Ti₂Mn₄Al₃ [#164]
functional: r2SCAN
shear modulus: 67 GPa
modulus of elasticity in tension: 161 GPa

Nb₃Rh [#223], (321) facet
functional: r²SCAN+rVV10
work function: 4.0 eV